Computed values

When tetragonal UCoGa<sub>5</sub> [P4/mmm, No. 123] (under biaxial strain of +1% in the (001) plane) is calculated with r²SCAN, the theoretical band gap is 0.00 eV. Experiment gives unstrained UCoGa5 (P4/mmm) a band gap of 0 eV (a metal, no gap).
When triclinic H<sub>3</sub>S<sub>2</sub> [P1, No. 1] is calculated with rev-vdW-DF2, the formation enthalpy is -0.14 eV atom⁻¹.
When hexagonal Y<sub>3</sub>Rh<sub>2</sub>PdIn<sub>3</sub> [P-62m, No. 189] is calculated with GGA-PBEsol, the cell volume per atom is 20.7 Å3/atom.
When hexagonal WO3 [P6/mmm] (+2.25% shear strain between [1-100] and [0001]) is calculated with evGW0@PBEsol, the theoretical lowest direct band-gap energy E<sub>dir</sub> is 2.352 eV. In experiments on unstrained WO3 (P21/c), the smallest direct gap is 3.5 eV (direct optical gap, photoelectrochemical).
When rutile MoO2 [P42/mnm] (-1.5% biaxial strain in the (110) plane) is calculated with TM, the magnetization M is 0.67 Bohr magnetons per atom.
We ran PET-OMat-S (machine-learned potential) on Co5Si3 [Cmmm] and found that its formation enthalpy is -0.47 eV atom⁻¹.
We ran r2SCAN+D3(BJ) on C6H15Cl3CuN2O [Pna21] (at 1.5 GPa) and found that its magnetization M is 0.04 Bohr magnetons per atom.
When tetragonal CdZnS<sub>2</sub> [P4/mmm, No. 123] (with the lattice vectors of CdZnSe<sub>2</sub>) is calculated with GGA-PBEsol, the Debye temperature (elastic) is 262.7 K.